First-principles data

At the r2SCAN+SOC level, Hg at the Zn position in chalcopyrite ZnSiAs<sub>2</sub> (space group I-42d) (1 out of 16) (remark: doubtful: it includes the strain energy of another functional's geometry) shows a substitutional energy of 0.9 eV. According to r²SCAN, Ag<sub>3</sub>NaTe<sub>4</sub>O<sub>14</sub> (space group C2/m) has a crystallographic density D<sub>x</sub> of 6.434 g/cm^3, a nearest-neighbor distance averaged over all atoms of 1.984 Å, a unit cell dimension a of 12.62 Å, a cell parameter along the b axis of 7.258 Å, a unit-cell edge length c of 7.590 Å and a β (conventional cell) of 126.6 degrees. At the r2SCAN+SOC level, the Hf-Ni-Cu-Al compound Hf<sub>2</sub>NiCu<sub>3</sub>Al<sub>2</sub> (space group P3m1) shows a DOS within ~0.4 eV of E<sub>F</sub> of 0.396 states/eV per atom. At the GGA-PBEsol level, the (11-20) surface of InAu2Sb (space group R-3m) (10.4 Å film) shows a DOS within ~0.2 eV of E<sub>F</sub> of 0.528 states/eV per atom. According to r2SCAN+rVV10, a neutral Ca antisite on the Ba site in BaCaMnTe<sub>3</sub> (barium calcium manganese telluride) (space group Cmcm) (36-atom simulation cell) (remark: not the ground state) has a theoretical max. energy gap near E<sub>F</sub> of 1.056 eV and a theoretical highest occupied to lowest unoccupied eigenvalue gap of 1.056 eV. According to HSE, a sheet of Sc2SbAsSTe5 has a theoretical VBM–CBM gap of 0.8 eV. At the r²SCAN level, a neutral Sb vacancy in Ba5SbP2 (space group Fmmm) (32-atom cell) shows a DOS within ~0.4 eV of E<sub>F</sub> of 0.560 states/eV per atom. According to HSE, the (001) facet of ZrPdSb (zirconium palladium antimonide) (space group Pnma) (t<sub>film</sub> = 4.0 Å) has a theoretical VBM–CBM gap of 0.0 eV. According to r²SCAN, a neutral missing P atom in Cd<sub>4</sub>RbP<sub>2</sub>As (space group R-3m) (32-atom simulation cell) has an average nearest-neighbor outward relaxation at the defect site of -0.071 Å and a greatest distance moved by any host atom of 0.701 Å. At the r²SCAN level, the Ca-Mg-La compound CaMgLa<sub>2</sub> (space group P4mm) shows a ΔE<sub>f</sub> of 0.0 eV atom⁻¹. At the PET-OMAD-S (machine-learned potential) level, Ag at the Zn position (11-fold site) in La-Pt-Zn compound LaPt<sub>4</sub>Zn<sub>6</sub> (space group P-6m2) (1 out of 18) shows a substitutional energy of 0.9 eV. At the r2SCAN+SOC level, the Mg-Sc-Rh compound Mg<sub>4</sub>ScRh<sub>5</sub> (space group P4/mmm) (remark: doubtful) shows a DOS within ~0.2 eV of E<sub>F</sub> of 0.504 states/eV per atom. At the LDA level, MnBa<sub>3</sub>Sb<sub>2</sub>O<sub>6</sub>(10-10) (space group P-3m1) (t<sub>film</sub> = 15.0 Å) shows a DOS within ~0.2 eV of E<sub>F</sub> of 0.174 states/eV per atom, a spin polarization near the Fermi level of 24.18 % and a largest local magnetic moment (spin contribution) of 3.987 μ_B. According to PET-OMat-S (machine-learned potential), ordered ZnS<sub>0.25</sub>Se<sub>0.75</sub>(11-20) (space group P3m1) (t<sub>film</sub> = 9.8 Å) has a surface energy per unit area of 0.3 J m⁻². At the r²SCAN level, ZnPb<sub>3</sub>STe<sub>3</sub> (space group Amm2) shows an effective mass of electrons of 0.24 m_e. At the LDA level, RbICl(100) (space group P-1) (t<sub>film</sub> = 4.6 Å) shows an EA of 3.8 eV.